Q: What does DFT-PBEsol give for Cd2Mg3STe4 (space group R3m, no. 160) (remark: without LO-TO splitting)?
A: The highest Γ-point phonon frequency is 284 cm^-1.

Q: What does CHGNet 0.3.0 (machine-learned potential) give for Ga3AlN4 (space group I-42m, no. 121) (-1.5% uniaxial strain along [001])?
A: The elastic strain energy is 0.628 meV/atom and the uniaxial stress (+ tensile, − compressive) is -1.361 GPa.

Q: What does PBEsol+DMFT give for W5Mo3 (space group Im-3m, no. 229) (on the lattice of Ta5Mo3)?
A: The theoretical bandgap is 0.0 eV.

Q: What does DFT-HSE06 give for Ca4AsP11 (space group P1, no. 1) (remark: without LO-TO splitting)?
A: The highest Γ-point phonon frequency is 488 cm^-1.